compound  case  theory  remark  Ea(from adsorbed state, 250 °C) in the Arrhenius rate law [eV]  log10 of the frequency factor for reaction of the adsorbed molecule in s⁻¹ at 250 °C  log10 of the rate constant from the adsorbed state in s⁻¹ at 250 °C  log10 of the backward rate constant (s⁻¹) at 250 °C  decadic logarithm of the reaction probability per incident molecule at 250 °C
methylated amorphous SiO2 (a model of SiOCH), with 2.8 Si-CH3 and 1.4 OH per nm²  reaction O-H* + AlEt3 → O-AlEt2* + C2H6 (AlEt3 = triethylaluminium), 1.45 nm² cell, gas at 10 Pa  transition-state theory on r²SCAN+rVV10  this method missed its lab check on sticking probabilities; one patch of a glass that a learned potential made; the slab may have a lower form  0.23  13.2  11.0  -4.3  0.0